{"formula": "ordered Sn0.5Si0.5O2", "sg": "C2, monoclinic", "case": "+3% (100) biaxial strain, out-of-plane dimension fixed", "xc": "GGA-PBE", "average nearest-neighbor distance ⟨d_NN⟩ [Å]": 1.771, "shortest O nearest-neighbour distance [Å]": 1.632, "maximum distance from O to its first-shell neighbors [Å]": 1.979}
{"formula": "TiZr2O6", "sg": "C222, orthorhombic", "xc": "GGA-PBEsol", "formation energy from the elements [eV per atom]": -3.14}